DFT results

MoW2Si6 (space group No. 12), (100)-oriented surface, 15.6 Å thick film | DFT-PBEsol | work function: 4.52 eV
InSc3N4 (space group No. 166), (11-20)-oriented surface, 4.9 Å thick film | DFT-PBE | work function: 3.99 eV
Sn2GeSi, (010) film, about 8 Å thick (on the ordered crystal's own axes), with C for the outermost Ge | DFT-r2SCAN | work function: 4.20 eV
GeSe, Sb(Se) defect in a sheet, 1-in-18 replacement | DFT-HSE06 | work function: 4.70 eV
PdHfSi (space group No. 62), (001)-oriented surface, 15.0 Å thick film | DFT-r2SCAN | work function: 3.81 eV
TiS (space group P-6m2), (11-20) surface, 9.8 Å film | DFT (LDA) | work function: 3.74 eV
MoTa6 (space group No. 12), (001)-oriented surface, 21.7 Å thick film | DFT-PBEsol | work function: 3.85 eV
Ti2SiGe (space group P-6m2), (010) surface, 3.5 Å film | DFT-PBEsol | work function: 4.47 eV
NiCaGeH (space group No. 129), (100)-oriented surface, 5.9 Å thick film | DFT-PBE | work function: 3.24 eV
CuO (space group No. 131), (101)-oriented surface, 5.0 Å thick film | DFT-PBEsol | work function: 5.66 eV [measured: CuO (C2/c): work function 5.34 eV (photoelectric threshold of semiconductor, surface possibly not fully clean)]
CuLaSbO (space group No. 129), (101)-oriented surface, 7.6 Å thick film | PBE+D3(BJ) | work function: 2.51 eV
HfSTe (space group No. 156), two-dimensional (2D) nanosheet, 3 layers thick | DFT (LDA) (remark: doubtful) | work function: 4.94 eV
Ni2GeSi (space group No. 26), (010)-oriented surface, 11.5 Å thick film | r2SCAN+rVV10 | work function: 4.47 eV
Mg2Au3 (space group No. 164), (0001)-oriented surface, 5.6 Å thick film | DFT-r2SCAN | work function: 3.83 eV
RuMo (space group No. 187), (11-20)-oriented surface, 8.2 Å thick film | DFT-PBEsol | work function: 4.24 eV
PtTiSi2, (010)-oriented film, ca. 11 Å thick, in the ordered crystal's own setting, outermost Si sites occupied by Al | DFT-PBEsol | work function: 4.15 eV